First-principles data

Cu (Fm-3m), interstitial C paired with Ta substituting for Cu, cell with 108 lattice sites, defect–defect distance 1.98 Å, 4 bridging host atoms, C 5-fold coordinated to Cu by r2SCAN meta-GGA → shortest C-Cu distance 1.89 Å